Simulation summary

With PBE+D3(BJ), we obtain for the point defect S_{i}[0] in InGaS2 [P-6m2, hexagonal] (32-atom cell) a greatest distance moved by any host atom of 0.796 Å.

Calculations on the point defect Cu_{i}[0] in Na3LiI4 [P-43m, cubic] (32-atom cell) with DFT (PBE) yield a greatest distance moved by any host atom of 0.138 Å.

With DFT (r2SCAN), we obtain for a neutral Cu interstitial in SnSiO4 [C2221] (24-atom cell) a greatest distance moved by any host atom of 0.197 Å.

With DFT (PBEsol), we obtain for the point defect N_{i}[0] in Mg2AlB6 [P6/mmm, hexagonal] (36-atom cell) a greatest distance moved by any host atom of 0.263 Å.

Calculations on the point defect F_{i}[0] in Cd2HgS2Se [P3m1, trigonal] (24-atom cell) with DFT (PBE) yield a greatest distance moved by any host atom of 0.286 Å.

With DFT (PBE), we obtain for the point defect N_{i}[0] in RhCo [P-6m2, hexagonal] (36-atom cell) a greatest distance moved by any host atom of 0.123 Å.

Calculations on the point defect H_{i}[0] in Cu3Sn [P6_3/mmc, hexagonal] (24-atom cell) with DFT (r2SCAN) yield a greatest distance moved by any host atom of 0.131 Å.

With DFT (PBEsol), we obtain for the point defect Al_{i}[0] in Ga4AlAs5 [Imm2, orthorhombic] (30-atom cell) a greatest distance moved by any host atom of 2.427 Å.

Calculations on the point defect Te_{i}[0] in Hf2SSe2Te [P3m1, trigonal] (24-atom cell) with r2SCAN+D3(BJ) yield a greatest distance moved by any host atom of 1.387 Å.

With PBE+D3(BJ), we obtain for the point defect H_{i}[0] in 1T-hafnium disulphide (27-atom cell) a greatest distance moved by any host atom of 0.119 Å.

Calculations on the point defect Mg_{i}[0] in PbMgSeTe [R3m, rhombohedral] (28-atom cell) with DFT (r2SCAN) yield a greatest distance moved by any host atom of 0.515 Å.

Calculations on the point defect V_{O}[0] (site 7 of 8) in Hf2MoWO10 [Cm, monoclinic] (28-atom cell) with DFT (PBEsol) yield a greatest distance moved by any host atom of 0.373 Å.

With DFT (PBE), we obtain for a neutral B interstitial in NiTi [P21/m] (under -1.5% of biaxial strain in the (010) plane, 24-atom cell) a greatest distance moved by any host atom of 0.352 Å.

With DFT (PBEsol), we obtain for a neutral S interstitial in MnCr2S4 [Fd-3m] (28-atom cell) a greatest distance moved by any host atom of 1.184 Å.

With DFT (r2SCAN), we obtain for a neutral B interstitial in alpha-B [R-3m] (48-atom cell) a greatest distance moved by any host atom of 2.169 Å.

Calculations on the point defect Se_{i}[0] in Cu2GaBSe4 [I-4, tetragonal] (32-atom cell) with DFT (PBEsol) yield a greatest distance moved by any host atom of 0.911 Å.

With DFT (PBE), we obtain for a neutral Al interstitial in GaAl2AsSb2 [P1] (24-atom cell) a greatest distance moved by any host atom of 2.497 Å.

With DFT (PBE), we obtain for a neutral H interstitial in Ga4AlSb5 [Cm] (30-atom cell) a greatest distance moved by any host atom of 0.537 Å.

Calculations on the point defect F_{i}[0] in germanium(IV) nitride [I-43d, cubic] (28-atom cell) with DFT (PBEsol) yield a greatest distance moved by any host atom of 0.249 Å.

With DFT (PBE), we obtain for a neutral H interstitial in MgCd5S3Se3 [P3m1] (36-atom cell) a greatest distance moved by any host atom of 0.614 Å.

With rev-vdW-DF2, we obtain for a neutral F interstitial in WZrSb2Cl2 [P-6m2] (24-atom cell) a greatest distance moved by any host atom of 0.158 Å.

With DFT (PBEsol), we obtain for the point defect N_{i}[0] in ScIrAs [P31m, trigonal] (27-atom cell) a greatest distance moved by any host atom of 0.351 Å.

Calculations on the point defect V_{P}[0] in tin triphosphide [R-3m, rhombohedral] (32-atom cell) with DFT (PBEsol) yield a greatest distance moved by any host atom of 1.043 Å.

Calculations on the point defect B_{i}[0] in cubic zirconium mononitride (32-atom cell) with DFT (r2SCAN) yield a greatest distance moved by any host atom of 1.481 Å.